Computed values

SOGGA11 predicts that IrCuAl2 (space group P-6m2) has a frequency of the lowest Γ-point optical mode (negative values denote imaginary frequencies) of 69.39 cm⁻¹.

r2SCAN+D4 gives SrHOI (space group P63mc) (at 1.5 GPa) (remark: without LO-TO splitting) a highest phonon wavenumber at q = 0 (without LO–TO splitting) of 3717 cm⁻¹.